Computed values

At the DFT (r2SCAN) level, Y2Cu5Zn5 [#47] shows a plasma frequency of 5.24 eV, a rms Fermi velocity of 5.76 ×10⁵ m/s, a resistivity times mean free path of 11.1 ×10⁻¹⁶ Ω m², a lowest plasma frequency of 4.41 eV, a highest plasma frequency of 6.57 eV and a resistivity times mean free path along best axis of 7.55 ×10⁻¹⁶ Ω m². According to DFT (r2SCAN), Sc3Hf4Zr [#25] has a plasma frequency of 3.04 eV, a rms Fermi velocity of 3.09 ×10⁵ m/s, a resistivity times mean free path of 17.4 ×10⁻¹⁶ Ω m², a lowest plasma frequency of 2.41 eV, a highest plasma frequency of 3.89 eV and a resistivity times mean free path along best axis of 11.3 ×10⁻¹⁶ Ω m². According to DFT (r2SCAN), V2Fe4Al3 [P-3m1] has a plasma frequency of 2.31 eV, a rms Fermi velocity of 2.31 ×10⁵ m/s, a resistivity times mean free path of 24.0 ×10⁻¹⁶ Ω m², a lowest plasma frequency of 2.22 eV, a highest plasma frequency of 2.47 eV and a resistivity times mean free path along best axis of 20.7 ×10⁻¹⁶ Ω m². According to DFT (r2SCAN), Y3CoNi [#12] has a plasma frequency of 1.82 eV, a rms Fermi velocity of 1.93 ×10⁵ m/s, a resistivity times mean free path of 32.0 ×10⁻¹⁶ Ω m², a lowest plasma frequency of 1.19 eV, a highest plasma frequency of 2.32 eV and a resistivity times mean free path along best axis of 20.1 ×10⁻¹⁶ Ω m². At the DFT (r2SCAN) level, CeYGa3 [#63] shows a plasma frequency of 2.29 eV, a rms Fermi velocity of 2.94 ×10⁵ m/s, a resistivity times mean free path of 30.7 ×10⁻¹⁶ Ω m², a lowest plasma frequency of 1.55 eV, a highest plasma frequency of 3.06 eV and a resistivity times mean free path along best axis of 18.3 ×10⁻¹⁶ Ω m². At the DFT (r2SCAN) level, HfRhIrPt [#47] shows a plasma frequency of 5.48 eV, a rms Fermi velocity of 6.18 ×10⁵ m/s, a resistivity times mean free path of 10.5 ×10⁻¹⁶ Ω m², a lowest plasma frequency of 5.25 eV, a highest plasma frequency of 5.73 eV and a resistivity times mean free path along best axis of 9.69 ×10⁻¹⁶ Ω m². According to DFT (r2SCAN), Nb4AuInC2 [#187] has a plasma frequency of 3.63 eV, a rms Fermi velocity of 4.50 ×10⁵ m/s, a resistivity times mean free path of 18.3 ×10⁻¹⁶ Ω m², a lowest plasma frequency of 2.56 eV, a highest plasma frequency of 4.06 eV and a resistivity times mean free path along best axis of 14.3 ×10⁻¹⁶ Ω m². According to DFT (r2SCAN), Ba3LaAg4 [#6] has a plasma frequency of 2.35 eV, a rms Fermi velocity of 2.87 ×10⁵ m/s, a resistivity times mean free path of 27.9 ×10⁻¹⁶ Ω m², a lowest plasma frequency of 2.11 eV, a highest plasma frequency of 2.54 eV and a resistivity times mean free path along best axis of 24.0 ×10⁻¹⁶ Ω m². At the DFT (r2SCAN) level, MnFe3As4 [Pm] shows a plasma frequency of 1.72 eV, a rms Fermi velocity of 2.44 ×10⁵ m/s, a resistivity times mean free path of 43.3 ×10⁻¹⁶ Ω m², a lowest plasma frequency of 1.34 eV, a highest plasma frequency of 1.89 eV and a resistivity times mean free path along best axis of 35.3 ×10⁻¹⁶ Ω m². According to r2SCAN+rVV10, Ba5Se4Br [#71] has a plasma frequency of 2.58 eV, a rms Fermi velocity of 5.98 ×10⁵ m/s, a resistivity times mean free path of 44.9 ×10⁻¹⁶ Ω m², a lowest plasma frequency of 2.45 eV, a highest plasma frequency of 2.66 eV and a resistivity times mean free path along best axis of 41.2 ×10⁻¹⁶ Ω m². At the DFT (r2SCAN) level, V3W3Cr [#2] shows a plasma frequency of 4.98 eV, a rms Fermi velocity of 4.36 ×10⁵ m/s, a resistivity times mean free path of 9.88 ×10⁻¹⁶ Ω m², a lowest plasma frequency of 4.56 eV, a highest plasma frequency of 5.38 eV and a resistivity times mean free path along best axis of 8.76 ×10⁻¹⁶ Ω m². At the DFT (r2SCAN) level, La3Au2Ga9 [#71] shows a plasma frequency of 3.83 eV, a rms Fermi velocity of 5.51 ×10⁵ m/s, a resistivity times mean free path of 20.6 ×10⁻¹⁶ Ω m², a lowest plasma frequency of 3.29 eV, a highest plasma frequency of 4.12 eV and a resistivity times mean free path along best axis of 17.9 ×10⁻¹⁶ Ω m².